DFT results

| Compound | Case | Functional | Remark | Change in Gibbs energy on reaction at 25 °C [kJ/mol] |
|---|---|---|---|---|
| aqueous-phase reaction between CH3C(O)OOH and SiF3(SiH3) forming CH3COOH and SiF3(OSiH3) | 1 M in pure H2O, no dissociation, no explicit solvent waters | DLPNO-CCSD(T)/CBS//B3LYP-D4 plus ωB97M-V/SMD solvation | checked against only a few measurements | -548.6 |